HSE06 on r2SCAN+rVV10 geometries predicts that the tetragonal (P42/nmc) phase of ZrO2 doped with Ho on 6.25% of cation sites, with 1.56% of the O sites vacant for charge compensation (zero pressure, one Zr30Ho2O63 SQS) (remark: not checked against measurements; 4f levels left out) has a highest occupied level relative to that of the polar Pca2_1 phase, aligned at the anions of -0.12 eV and a CBM relative to the polar Pca21 phase's CBM, anion-aligned of 0.69 eV.